Calculated properties

calcium silver uranium chloride (CaAgUCl6) (P-6) by r2SCAN+rVV10 => bulk modulus K 49 GPa
yttrium iron phosphide (YFe4P2) (P42/mnm) by r²SCAN => total magnetic moment per atom 1.5 μB/atom
copper manganese chloride (CuMnCl4) (I-4) by GGA-PBE => V/N 31 Å³ per atom
La2Ni8P (Amm2) by r²SCAN => formation energy -0.4 eV per atom